RPBE run on orthorhombic CaCu6In6 (101) surface (Immm), slab: large (remark: relaxed again to a volume 8% larger than its try's) finished: RPBE Ead(COOH) = -1.22 eV, RPBE Ead(HCOO) = -1.97 eV, RPBE adsorption energy difference (COOH minus HCOO) = 0.754 eV
RPBE run on orthorhombic Pd3Sn2Sb (Cmcm) finished: RPBE Ead(COOH) = 0.05 eV
RPBE run on Pd8AuBi2 (C2/m), (100) surface finished: RPBE Ead(COOH) = -0.22 eV, RPBE Ead(HCOO) = -0.30 eV, RPBE adsorption energy difference (COOH minus HCOO) = 0.07 eV
RPBE run on kagome Fe3Sn2 (0001) surface (R-3m) finished: RPBE Ead(COOH) = -0.33 eV, RPBE Ead(HCOO) = -0.97 eV, RPBE adsorption energy difference (COOH minus HCOO) = 0.635 eV
RPBE run on hexagonal Co3Ni (0001) surface (P63/mmc) finished: RPBE Ead(COOH) = -0.53 eV, RPBE Ead(HCOO) = -1.01 eV, RPBE adsorption energy difference (COOH minus HCOO) = 0.476 eV
RPBE run on monoclinic Cu11In9 (P2/m) (remark: relaxed again to a volume 8% larger than its try's) finished: RPBE Ead(COOH) = 0.00 eV
RPBE run on tetragonal Fe4CoAl5 (105) surface (P4/mmm) finished: RPBE Ead(COOH) = -1.26 eV, RPBE Ead(HCOO) = -1.61 eV, RPBE adsorption energy difference (COOH minus HCOO) = 0.348 eV
RPBE run on cubic HgTe (100) surface (F-43m) (remark: relaxed again to a volume 11% larger than its try's) finished: RPBE Ead(COOH) = 1.00 eV, RPBE Ead(HCOO) = 0.82 eV, RPBE adsorption energy difference (COOH minus HCOO) = 0.176 eV
RPBE run on Ni2SiTe2 (P63/mmc), (0001) surface finished: RPBE Ead(COOH) = 1.06 eV, RPBE Ead(HCOO) = 0.64 eV, RPBE adsorption energy difference (COOH minus HCOO) = 0.424 eV
RPBE run on monoclinic Fe7Al3 (510) surface (C2/m) finished: RPBE Ead(COOH) = -0.75 eV, RPBE Ead(HCOO) = -1.36 eV, RPBE adsorption energy difference (COOH minus HCOO) = 0.607 eV
RPBE run on TbFe6Sn6 (Cmcm), (010) surface finished: RPBE Ead(COOH) = -1.63 eV, RPBE Ead(HCOO) = -2.53 eV, RPBE adsorption energy difference (COOH minus HCOO) = 0.895 eV
RPBE run on tetragonal Au8Ga (301) surface (I4/mmm), slab: large finished: RPBE Ead(COOH) = 0.20 eV, RPBE Ead(HCOO) = -0.35 eV, RPBE adsorption energy difference (COOH minus HCOO) = 0.55 eV
RPBE run on Y3Tl (P63/mmc), (0001) surface, slab: large finished: RPBE Ead(COOH) = -2.30 eV, RPBE Ead(HCOO) = -3.28 eV, RPBE adsorption energy difference (COOH minus HCOO) = 0.98 eV
RPBE run on orthorhombic CsZnTl4 (Cmcm) (remark: −0.49 eV on another face) finished: RPBE Ead(COOH) = -0.13 eV